At the PBEsol level, a 2-atom Pt cluster on monolayer WS2 (unreacted with the surface) (remark: the same calculation in r2SCAN+rVV10 missed its lab check) shows an energy of the heaped or upright form less the flat-lying form of 0.69 eV.

At the PBEsol level, platinum cluster (n = 3) on a bare GaN(10-10) substrate (not reacted with the substrate) (remark: the same calculation in r2SCAN+rVV10 missed its lab check) shows an energy of the heaped or upright form less the flat-lying form of 0.69 eV.

According to r²SCAN+rVV10, rhodium cluster (3 atoms) on α-phase Al2O3(0001) (fluorinated, 15.3 μ-F per nm²) (not reacted with the substrate) (remark: this method missed its lab check; the flat form may be barely stable, or a saddle) has an energy of the heaped or upright form less the flat-lying form of -0.12 eV.

According to r²SCAN+rVV10, Ti_6 on unpassivated Si(100) p(2×2) (buckled-dimer reconstruction) (not reacted with the substrate) (remark: this method missed its lab check; an atom lies within the surface; a larger cell may hold a lower, longer shape; rests on an intact structure that is metastable against reacting with the surface; the program warned about an electronic state; the flat form isn't level) has an energy of the heaped or upright form less the flat-lying form of 1.27 eV.

According to RPBE, a supported Co_3 cluster on Ru(0001) with a quarter-monolayer (2×2) adlayer of hcp-site O (not reacted with the substrate) (remark: the same calculation in r2SCAN+rVV10 missed its lab check) has an energy of the heaped or upright form less the flat-lying form of 1.47 eV.

According to PBEsol, Co_5 cluster on uncovered β-Mo2N(001) (not reacted with the substrate) (remark: the same calculation in r2SCAN+rVV10 missed its lab check; rests on an intact structure that is metastable against reacting with the surface) has an energy of the heaped or upright form less the flat-lying form of 0.10 eV.

At the RPBE level, Au2/W(110) (not reacted with the substrate) (remark: the same calculation in r2SCAN+rVV10 missed its lab check) shows an energy of the heaped or upright form less the flat-lying form of 1.54 eV.

According to PBEsol, silver cluster (n = 4) on a bare MgO(100) substrate (not reacted with the substrate) (remark: the same calculation in r2SCAN+rVV10 missed its lab check) has an energy of the heaped or upright form less the flat-lying form of -0.11 eV.

According to rev-vdW-DF2, Pd_6 on clean monoclinic HfO2(-111) (not reacted with the substrate) (remark: the same calculation in r2SCAN+rVV10 missed its lab check; rests on an intact structure that is metastable against reacting with the surface) has an energy of the heaped or upright form less the flat-lying form of -0.57 eV.

According to HSE06+D3(BJ)//r²SCAN+rVV10, rhodium cluster (n = 2) on a bare alpha-phase MoO3(010) substrate (not reacted with the substrate) (remark: the same calculation in r2SCAN+rVV10 missed its lab check; an atom lies within the surface; the program warned about an electronic state) has an energy of the heaped or upright form less the flat-lying form of -0.13 eV.

At the r²SCAN+rVV10 level, Nb_3 cluster on 1L-MoS2 (not reacted with the substrate) (remark: this method missed its lab check; rests on an intact structure that is metastable against reacting with the surface) shows an energy of the heaped or upright form less the flat-lying form of 2.00 eV.

According to r²SCAN+rVV10, Co_4 on TiN(111) whose next N layer is fully replaced by O (not reacted with the substrate) (remark: this method missed its lab check; an idealized termination) has an energy of the heaped or upright form less the flat-lying form of -0.43 eV.